DFT results

With BLYP, we obtain for orthorhombic GaAuCuLaGe (Imm2, no. 44) ((3,3) superlattice) (remark: doubtful: it includes the strain energy of another functional's geometry) an enthalpy of formation of -0.44 eV/atom.
With DFT-HSE06, we obtain for rhombohedral CeSnO4 (cerium tin oxide) (R-3m, no. 166) ((1,1) superlattice) a ρ_calc of 7.457 g/cc, a mean nearest-neighbor separation of 2.226 angstrom, an a-axis length of 3.687 angstrom, a lattice parameter c of 18.32 angstrom, a Ce–neighbour distance averaged over the 8 closest atoms of 2.315 angstrom and a Sn–neighbour distance averaged over the 8 closest atoms of 2.224 angstrom.
Calculations on orthorhombic WMoSiGe3 (Amm2, no. 38) ((1,1) superlattice) with DFT (LDA) (remark: doubtful: it includes the strain energy of another functional's geometry) yield an enthalpy of formation of -0.21 eV/atom.
With DFT-r2SCAN, we obtain for orthorhombic intermetallic Nb10CuAg (Cmmm, no. 65) ((1,1) superlattice) an enthalpy of formation of 0.10 eV/atom.
Calculations on monoclinic GaAlIn2N2As2 (Pm, no. 6) ((1,1) superlattice) with DFT (LDA) yield an electronic DOS in a window of about ±0.4 eV centered on the Fermi energy of 0.103 states/eV per atom.
With DFT (LDA), we obtain for monoclinic Ti2AlInN (titanium aluminum indium nitride) (P2/m, no. 10) ((1,1) superlattice) (remark: doubtful: it includes the strain energy of another functional's geometry) an enthalpy of formation of -1.14 eV/atom.
With r²SCAN-L, we obtain for orthorhombic intermetallic HfZrAl (Amm2, no. 38) ((1,1) superlattice) (remark: doubtful: it includes the strain energy of another functional's geometry) an enthalpy of formation of -0.27 eV/atom.
With DFT-r2SCAN, we obtain for orthorhombic intermetallic V2RuPt (Pmmm, no. 47) ((1,1) superlattice) a V/N of 13.8 Å3/atom.
Calculations on rhombohedral intermetallic BaLi2Ga (R-3m, no. 166) with DFT-r2SCAN yield an enthalpy of formation of -0.22 eV/atom.
With DFT-HSE06, we obtain for tetragonal CdZnAu2Mg4Ba2 (P4mm, no. 99) ((1,1) superlattice) a V/N of 27.0 Å3/atom.
With rev-vdW-DF2, we obtain for 3R-NbSe2 an electronic DOS in a window of about ±0.4 eV centered on the Fermi energy of 0.739 states/eV per atom.
Calculations on rhombohedral Ni3Co3Ru2Ta2Ti2 (R3m, no. 160) ((2,2) superlattice) with DFT-PBEsol yield an enthalpy of formation of -0.27 eV/atom.